DFT results

HSE06 hybrid DFT predicts that the (011̄2) surface plane of MgSnF₆ (magnesium hexafluorostannate) [R3̄] (outermost layer a half layer of F, subsurface 2 F and MgSn, from the bulk band edges) has an ionization energy of 12.6 eV. HSE06 hybrid DFT predicts that a (101̄1)-oriented Sr₄PdO₆ surface [R3̄c] (outermost layer O, subsurface 2 Sr, from the bulk band edges) has an ionization energy of 4.2 eV. r2SCAN meta-GGA gives a (110)-oriented pyrite-type osmium disulfide surface (outermost layer S, subsurface Os₂S₂, from the bulk band edges) an ionization energy of 5.5 eV. HSE06 hybrid DFT predicts that a (021)-oriented SrNiRuO₆ surface [C2] (outermost layer O, subsurface Ni, from the bulk band edges) has an ionization energy of 6.6 eV. r2SCAN meta-GGA gives a (110)-oriented Cu₂BeSnSe₄ surface [I4̄] (outermost layer Se, subsurface CuBe, from the bulk band edges) an ionization energy of 5.6 eV. HSE06 hybrid DFT gives a (0001)-oriented Ag₂Bi₂Al₂S₃Cl₈ surface [P6̄2c] (outermost layer Cl, subsurface Al, from the bulk band edges) an ionization energy of 7.4 eV. HSE06 hybrid DFT predicts that the (110) surface of HgZn3S4 [Pmn21] (ending in S over Zn and S, from the bulk band edges) has an ionization energy of 6.5 eV. r2SCAN+rVV10 gives the (0001) surface of tetradymite (Bi2Te2S) [R-3m] (ending in Te over Bi, from the bulk band edges) an ionization energy of 5.2 eV. r2SCAN meta-GGA gives the (101̄1) surface plane of Na₂O₂ (sodium peroxide) [P6̄2m] (outermost layer a half layer of Na, subsurface Na and O, from the bulk band edges) an ionization energy of 2.9 eV. HSE06 hybrid DFT gives a (011̄)-oriented TiNbSbO₆ surface [P1̄] (outermost layer O (out of NbO), subsurface O, O, Nb (out of NbO) and Sb, from the bulk band edges) an ionization energy of 8.1 eV. r2SCAN+rVV10 predicts that a (010)-oriented ordered GeTe₀.₈S₀.₂ surface [Imm2] (outermost layer GeTe, subsurface Te, from the bulk band edges) has an ionization energy of 4.2 eV. r2SCAN+U+rVV10 predicts that the (010) surface plane of Ni(N₂H₅)₂(SO₄)₂ (nickel hydrazinium sulfate) [P1̄] (outermost layer H, subsurface O, from the bulk band edges) has an ionization energy of 6.6 eV.